Simulation summary

According to r2SCAN+rVV10, the Ba-Pt-Al compound BaPtAl (P4/nmm) has a shear modulus of 12.9 GPa, a modulus of elasticity of 32.4 GPa, a Poisson coefficient of 0.26, a theoretical density of 7.59 g/cc, an inverse volume compressibility of 12.8 GPa and an elastic anisotropy index Aᵁ of 4.6.
According to r2SCAN, the Pt-Au-Zn compound Pt₂AuZn₈ (Immm) has a shear modulus of 24.7 GPa, a modulus of elasticity of 69.3 GPa, a Poisson coefficient of 0.40, a theoretical density of 11.2 g/cc, an inverse volume compressibility of 113 GPa and an elastic anisotropy index Aᵁ of 4.7.
At the r2SCAN level, Na2Mo3Te3O16 (C2) shows a shear modulus of 20.7 GPa, a modulus of elasticity of 51.9 GPa, a Poisson coefficient of 0.25, a theoretical density of 4.78 g/cc, an inverse volume compressibility of 34.8 GPa and an elastic anisotropy index Aᵁ of 0.49.
At the r2SCAN level, CuPO3F (P-1) shows a shear modulus of 18.0 GPa, a modulus of elasticity of 46.1 GPa, a Poisson coefficient of 0.28, a theoretical density of 3.38 g/cc, an inverse volume compressibility of 24.7 GPa and an elastic anisotropy index Aᵁ of 7.4.